Simulation summary

[BEEF-vdW] SeO2 [P1]: bulk modulus = 14 GPa
[LDA] NbCo4Ti5 [P4/mmm, tetragonal] (remark: doubtful): net magnetic moment = 0.00 μB per atom
[OFR2] Ti3Sn [Pm-3m]: formation energy = -0.29 eV per atom
[PBEsol] Mn4GaC2As [P-6m2], at 4.5 GPa: density of states within about 0.2 eV of the Fermi level = 0.565 states/eV per atom, spin polarisation near the Fermi level = -24.10 %, largest spin moment on one atom = 1.719 μB
[MACE-MPA-0 (machine-learned potential)] Ag3Cu [Pmmn]: formation energy = 0.08 eV per atom
[HSE06+D3] beta-GaSe [P63/mmc], -1% uniaxial strain along [11-20]: mean transverse strain = 0.199 %
[AM05] V3Zn [Pm-3m, cubic], on the lattice of V3Ag: density of states within about 0.2 eV of the Fermi level = 1.472 states/eV per atom, mean Fermi velocity = 2.336 10⁵ m/s, spin polarisation near the Fermi level = -4.67 %, largest spin moment on one atom = 0.271 μB
[CHGNet 0.3.0 (machine-learned potential)] NaBa3Ta2O9 [P-3m1, trigonal], +5.4% shear strain between [1-100] and [11-20]: energy relative to the unstrained cell = 5.505 meV/atom, shear stress = 2.164 GPa
[r2SCAN+rVV10] C10H14O4Pt [P-1, triclinic], -2.4% biaxial strain in the (001) plane, other dimensions held: energy relative to the unstrained cell = 1.326 meV/atom, mean in-plane stress, positive in tension = -1.107 GPa
[r²SCAN] GeSi12C [R3m, rhombohedral]: formation energy = 0.15 eV per atom
[r²SCAN] Sc2S3 (scandium(III) sulfide) [Fddd, orthorhombic]: median energy of the optical transitions = 4.836 eV
[GFN1-xTB (tight binding)] B5PAs4 [R3m, rhombohedral]: volume = 12.8 Å³ per atom
[r2SCAN+D3(BJ)] Sb3TeS2 [P-3m1]: formation energy = -0.19 eV per atom
[LDA] ordered Mg0.5Zn0.5Te [P3m1, trigonal]: formation energy = -0.52 eV per atom
[HSE06] Ta3Pb [I-42m, tetragonal], -4.5% biaxial strain in the (110) plane, other dimensions held: computed band gap = 0.00 eV [expt.: unstrained Ta3Pb (Pm-3n): band gap 0 eV (a metal, no gap)]
[BLYP] TiRu2MoN4 [P-3m1], at 6 GPa: density of states within about 0.2 eV of the Fermi level = 0.808 states/eV per atom
[PET-OMat-S+D3(BJ) (machine-learned potential)] Hf2Pt2GaBi [P-4m2, tetragonal] (remark: without LO-TO splitting): highest zone-center phonon frequency = 191 cm⁻¹
[HSE06] CaSnCl4 [C2/m, monoclinic]: computed smallest direct gap = 3.908 eV
[PBEsol] ordered Ta0.5Nb0.5W3 [P4/mmm, tetragonal], +3% biaxial strain in the (001) plane (remark: doubtful: the k-mesh, or the interpolation on it, may be too coarse): density of states within about 0.2 eV of the Fermi level = 0.387 states/eV per atom
[PBEsol] K2CuAuC4 [P4/mmm]: shear modulus (Hill average) = 19.00 GPa, Young's modulus (Hill average) = 48.98 GPa, elastic constant C11 = 29.57 GPa, elastic constant C12 = 15.40 GPa, elastic constant C13 = 1.29 GPa
[HISS] SrCd4Mg [P4/mmm, tetragonal]: computed band gap = 0.00 eV
[LDA] CsRbNaYCl6 [F-43m, cubic], -1.6% biaxial strain in the (001) plane (remark: doubtful): hole mass (harmonic mean over directions) = 1.591 m_e
[PET-MAD-S 1.6+D3(BJ) (machine-learned potential)] Ta2Se5 [Pmmn, orthorhombic], -3% biaxial strain in the (001) plane, other dimensions held: energy relative to the unstrained cell = 15.45 meV/atom, mean in-plane stress, positive in tension = -2.656 GPa
[vdW-DF] CS2 (carbon disulfide) [P42/mnm, tetragonal] (remark: doubtful): mean electron effective mass = 1.74 electron masses